First-principles data

We ran r²SCAN + SOC on W7MoSe16 [P-6m2] (remark: The undoped crystal's own electrons and holes change the coefficient by 10 μV/K or more up to 10¹⁸ per cm³ at 900 K, and the second set's often at heavier doping and lower temperature too. Those values hang on the gap, and on giving electrons and holes the same relaxation time. r2SCAN usually makes a gap too narrow. HSE06 gives these bands a gap of 1.40 eV) and found that its a-axis Seebeck coefficient α_a (undoped, T = 600 K) is 10 uV/K, its a-axis Seebeck coefficient α_a (undoped, T = 900 K) is 1 uV/K and its undoped c-axis Seebeck coefficient at 900 K is -252 uV/K.

When recoil-free γ-ray resonance absorption by gold-197 in hexagonal SrAuAl [P6̄m2] is calculated with r2SCAN, the Mössbauer quadrupole splitting of gold is 3.68 mm/s, the principal EFG component V_zz at the Au site is 34.7 ×10²¹ V/m² and the electric field gradient asymmetry η at the gold nucleus is 0.00.

When orthorhombic VCrPt₂ [Cmmm] is calculated with r2SCAN, the principal EFG component V_zz at the V site is -0.35 ×10²¹ V/m², the electric field gradient asymmetry η at the vanadium nucleus is 0.74, the modulus of the vanadium nuclear quadrupole coupling e²Qq/h is 0.443 MHz, the frequency of the uppermost V NQR line is 0.089 MHz and the electric field gradient asymmetry η at the chromium nucleus is 0.68.

When hexagonal Sr₅V₃O₁₂Br [P6₃/m] (at T = 300 K) is calculated with r2SCAN, the κ_L is 1.1 W/m-K, the isotopically pure lattice thermal conductivity is 1.1 W/m-K, the lattice thermal diffusivity is 0.53 mm²/s and the heat-capacity-weighted anharmonic phonon linewidth as a percentage of frequency is 4.9.

We ran HSE06 + SOC on monoclinic ordered Hf₀.₅Zr₀.₅S₃ [Pm] and found that its Seebeck coefficient along the maximum-conductivity direction at zero doping and T = 900 K is -285 uV/K, its Seebeck coefficient α without doping (second most conductive axis, T = 900 K) is -385 uV/K and its thermoelectric power of the undoped crystal along its least conducting principal axis at 900 K is 1088 uV/K.

We ran HSE06 on rhombohedral Li₄Tb₃BiSe₈ [R3̄m] (remark: 4f levels left out) and found that its calculated band gap with SOC is 2.22 eV.

When tetragonal Nb₄Co₅As₅ [I4̄] is calculated with r2SCAN, the polaronic hole mass is 4.5 m0.

When hexagonal LaPt₂ [P6/mmm] is calculated with r²SCAN + SOC, the m_orb(Pt) for M ∥ c is 0.043 Bohr magnetons and the Pt orbital moment for magnetization along the a axis is 0.018 Bohr magnetons.